DFT results

formula & symmetry & system & theory & remark & surface formation energy [J m-2] & experiment \\
\hline
rock-salt yttrium monoantimonide & Fm-3m, no. 225 & (110) surface plane, 13.0 Å thick film & WC & doubtful: it includes the strain energy of another functional's geometry & 1.16 & - \\
FeB-type titanium monosilicide & - & (100) surface plane, 16.3 Å thick film & PET-MAD-S 1.6 (machine-learned potential) & - & 2.66 & - \\
AlN (aluminium nitride) & F-43m, no. 216 & (110) surface plane, 9.3 Å thick film & DFT (PBE) & doubtful: it includes the strain energy of another functional's geometry & 2.29 & - \\
PdCoFe2 & P4/mmm, no. 123 & (110) surface plane, 7.8 Å thick film & DFT-LDA & doubtful: it includes the strain energy of another functional's geometry & 2.56 & - \\
rutile stannic oxide & P4_2/mnm, no. 136 & (100) surface plane, 9.7 Å thick film & r²SCAN+D3(BJ) & - & 1.66 & - \\
Sc2InBN4 & Cm, no. 8 & (010) surface plane, 8.6 Å thick film & DFT (PBEsol) & doubtful: the cells may differ in a second way, such as a distortion that only some of them made, so their differences needn't come from the stated change & 0.77 & - \\
LiBC & P63/mmc & (11-20) surface, 6.9 Å film & r2SCAN meta-GGA & doubtful: it includes the strain energy of another functional's geometry & 2.85 & - \\
B2 MgAu & Pm-3m & (110) surface, 16.1 Å film & DFT-LDA & doubtful: it includes the strain energy of another functional's geometry & 1.05 & - \\
Al2O3 (aluminium oxide) & R-3, no. 148 & (11-20) surface plane, 4.8 Å thick film & DFT (PBEsol) & - & 1.62 & Al2O3 (phase not stated): mean surface energy 0.905 J/m² (polycrystal) \\
Al2AsP & Pmc2_1, no. 26 & (010) surface plane, 13.6 Å thick film & DFT (PBEsol) & - & 0.75 & - \\
TaNbAsP & Imm2 & (100) surface, 10.1 Å film & PET-MAD-S 1.6 (machine-learned potential) & - & 2.50 & - \\
Cu2Co & P-3m1, no. 164 & (0001) surface plane, 6.3 Å thick film & DFT (PBEsol) & doubtful: it includes the strain energy of another functional's geometry & 1.75 & - \\